## MgBe₁₅Sn₁₆P₃₂ (P4̄), (211) surface plane
r²SCAN results
remark: may be polar
surface energy: 1.0 J/m2

## CaSnSe2 (R-3m)
r2SCAN+rVV10 results
bulk modulus: 54 GPa

## Ba₃SrLa₈F₃₂ (P1)
PBE0 results
volume: 15 Å³/atom

## Ga2SnTe (I-42d), (110) surface
r²SCAN results
adsorption energy of whole CH4 in r2SCAN: -0.08 eV

## Ta₂V₃Ge (P6₃/mmc)
r2SCAN+rVV10 results
formation energy: -0.3 eV/atom

## stannite-type CuZn₂GaS₄, neutral vacancy on the S sublattice, S-rich limit
r²SCAN results
formation energy: 3.5 eV

## ordered ZnTe₀.₇₅Se₀.₂₅ (P4̄3m), Fe at an interstitial site
the study of a defect in DD-RSH-CAM (with r2SCAN+rVV10's lattice and size correction) results
defect's deepest level by DD-RSH-CAM, from the nearer band edge: 0.86 eV

## PtCd₂In (P6₃/mmc)
r2SCAN+rVV10 results
bulk modulus: 107 GPa